DFT results

| Crystal | Space group | Method | Mean plasma frequency [eV] |
|---|---|---|---|
| IrRuFe2 | I4/mmm | r2SCAN, from the Fermi surface | 4.15 |
| Ir3UB2 | P6/mmm | r2SCAN+rVV10, from the Fermi surface | 4.05 |
| AlHf3N | Cmcm | r2SCAN+rVV10, from the Fermi surface | 3.96 |
| Bi2AgY | P4/nmm | r2SCAN+rVV10, from the Fermi surface | 4.73 |
| Rh2CoLuB2 | Cmmm | r2SCAN+rVV10, from the Fermi surface | 4.20 |
| Sn2NaAs2 | R-3m | r2SCAN+rVV10, from the Fermi surface | 2.75 |
| Fe8Zr3Li | P-4m2 | r2SCAN, from the Fermi surface | 2.82 |
| RuMoSi | Pnma | r2SCAN, from the Fermi surface | 2.25 |
| Ru2Lu3Ge3 | Cmcm | r2SCAN, from the Fermi surface | 2.30 |
| Ni2Po2Br | R-3m | r2SCAN, from the Fermi surface | 3.51 |
| BaNaGe2 | Pnma | r2SCAN+rVV10, from the Fermi surface | 2.11 |
| Sn3In2Rh6B2 | P-62m | r2SCAN, from the Fermi surface | 3.59 |
| Hg11Sr3Te2 | R-3m | r2SCAN+rVV10, from the Fermi surface | 4.10 |
| CaZn2 | Imma | r2SCAN+rVV10, from the Fermi surface | 4.67 |
| Bi13Ni4I6 | P2/m | r2SCAN+rVV10, from the Fermi surface | 2.42 |
| W4CsS8 | P-6m2 | r2SCAN+rVV10, from the Fermi surface | 1.81 |